Computed values

Pt6SnGeSi (space group P-6) by MACE-MPA-0 (machine-learned potential) => formation energy -0.42 eV/atom
Mn2Sb2O5 (space group P-3m1) by rev-vdW-DF2 => formation energy -1.10 eV/atom
GeSb2SeTe3 (space group Imm2) by r2SCAN meta-GGA => formation energy -0.03 eV/atom
MgZnAl4O8 (space group F-43m) by SevenNet-l3i5 (machine-learned potential) => formation energy -2.81 eV/atom
InGaAlSb3 (space group P3m1) by DFT (PBE) => formation energy -0.12 eV/atom
TiSeTe (space group P3m1) by r2SCAN+rVV10 (remark: doubtful: it includes the strain energy of another functional's geometry) => formation energy -1.06 eV/atom
Nb2SSe2Te (space group P3m1) by r2SCAN meta-GGA (remark: doubtful: it includes the strain energy of another functional's geometry) => formation energy -0.88 eV/atom
KZn4BiO3 (space group P-6m2) by MACE-MPA-0 (machine-learned potential) => formation energy -1.00 eV/atom